We ran r2SCAN-D4//ωB97X-D3(BJ) on the gas-phase dissociative ionization e⁻ + Co(allyl)(CO)2 → Co(allyl)(CO)⁺ + CO + 2 e⁻ (remark: not checked against measurements; the double hybrid and the other functionals disagree) and found that its thermochemical threshold at 0 K is 9.17 eV.
We ran HSE06 ΔSCF on r2SCAN+rVV10 geometries on a Zr atom (bonded to 4 I, and to O of the surface) of intact adsorbed ZrI4 on (101) face of alpha-cristobalite SiO$_{2}$ carrying 4.9 hydroxyls per square nanometre as single silanols (0.61 nm⁻² coverage) (remark: not checked against measurements; less sure for a transition metal in a compound) and found that its ΔE$_{B}$(Zr 3d5/2) relative to Zr bound to 4 I in ZrI$_{4}$(g) is -0.63 eV.
When a Zn atom (bonded to 4 O and 1 H; to 5 O without the defect; 2.07 Å from the defect) at an O vacancy holding one H (charge +1; as H on metal; the missing O was bonded to 1 In, 1 Ga and 1 Zn; nearest metals Ga at 1.7 Å, Zn at 2.1 Å, In at 2.1 Å, In at 3.6 Å and In at 3.8 Å) in amorphous indium gallium zinc oxide with an atomic ratio of In:Ga:Zn = 2:1:1 is calculated with r²SCAN (remark: not checked against measurements; a learned potential made the glass; without the cell's charged background, about 0.2 eV higher per unit of positive charge; with the core hole its sign may differ), the initial-state Zn 1s core-level binding energy shift relative to the Zn average in the defect-free film is 0.55 eV and the change in the atom's initial-state Zn 1s binding energy on introducing the defect is 0.84 eV.
When trichloro(cyclopentadienyl)hafnium adsorbed on a full inhibitor layer of butanethiol (bound by BuSH → C4H9* + S* + ½ H2; 2.7 per nm²) on bare W(110) (1.48 nm² cell, gas at 10 Pa) is calculated with transition-state theory on r2SCAN+rVV10 (remark: not checked against measurements; with estimated vibrations), the log10 of the equilibrium fractional coverage by the intact molecule at 250 °C, ignoring reactions is -7.3.
We ran r²SCAN on fluorine incorporated in place of oxygen in an amorphous In-Ga-O network (In-to-Ga ratio of 2 to 1) (site-averaged, E$_{F}$ at the CBM, relative to ½F$_{2}$ and ½O$_{2}$) (remark: a learned potential made the glass; not checked against measurements) and found that its formation energy in charge state +1 is -1.30 eV.
We ran binary-encounter-Bethe (BEB) theory on Hartree-Fock orbitals with an ωB97M-V threshold on gaseous GaClBr (name: bromochlorogallium) (remark: not checked against measurements) and found that its electron-impact total ionization cross section (TICS) at 70 eV is 9.90 Å², its electron-impact total ionization cross section (TICS) at 100 eV is 9.42 Å², its electron-impact total ionization cross section (TICS) at 200 eV is 7.32 Å², its electron-impact total ionization cross section (TICS) at 500 eV is 4.34 Å² and its electron-impact total ionization cross section (TICS) at 1000 eV is 2.68 Å².
We ran ωB97M-V/SMD//B3LYP-D4 on the aqueous-phase scission of the Si-C linkage by H$_{3}$PO$_{4}$ in the Si(OSiH$_{3}$)$_{3}$-CH$_{3}$ cluster representing a low-κ SiCOH dielectric (3 extra explicit H2O, [etchant] = 1 M, direct route, no adduct) (remark: this method missed its lab check) and found that its electronic part (gas phase) of the Gibbs activation barrier at 25 °C is 36.6 kJ/mol, its continuum solvation term of the activation Gibbs energy ΔG‡ at 25 °C is 88.9 kJ/mol, its ΔZPVE term in ΔG‡ (25 °C) is 2.3 kJ/mol, its finite-temperature enthalpy correction to the Gibbs free energy barrier (without ZPVE) at 25 °C is -6.5 kJ/mol and its −TΔS‡ at 25 °C is 72.7 kJ/mol.
When the reaction Al(CH$_{3}$CH(CH$_{2}$)CH$_{3}$)F$_{2}$* → AlF$_{2}$* + CH$_{3}$CH(CH$_{2}$)CH$_{3}$* on Al/Co-terminated CoAl(110) is calculated with harmonic transition-state theory on rev-vdW-DF2 (remark: this method missed its lab check on barriers; an earlier saddle may be higher; no saddle was found on the path), the log10 of the rate constant of the forward reaction in s⁻¹ at 200 °C is 12.1, the log10 of the rate constant of the forward reaction in s⁻¹ at 300 °C is 12.4, the log10 of the rate constant of the forward reaction in s⁻¹ at 400 °C is 12.6, the log₁₀(k_−1/s⁻¹), reverse step, per site with θ = 1 for each reacting adsorbate, T = 300 °C is 9.5 and the log10 of the reaction probability per incident gas molecule at 300 °C is 0.0.